First-principles data

orthorhombic Sr$_2$CuGe$_2$Si [Fmmm] | r2SCAN meta-GGA | ε$_2$ at 0.5 eV excluding the intraband (Drude) term: 14 | ε$_2$ at 0.75 eV excluding the intraband (Drude) term: 20 | ε$_2$ at 1 eV excluding the intraband (Drude) term: 14 | ε$_2$ at 1.25 eV excluding the intraband (Drude) term: 9.3 | ε$_2$ at 1.5 eV excluding the intraband (Drude) term: 8.1 | ε$_2$ at 2 eV excluding the intraband (Drude) term: 17
tetragonal Ca$_2$Pd$_4$AgAs$_3$ [P$\bar{4}$m2] | r2SCAN meta-GGA | ε$_2$ at 3 eV excluding the intraband (Drude) term: 8.2 | ε$_2$ at 5 eV excluding the intraband (Drude) term: 5.5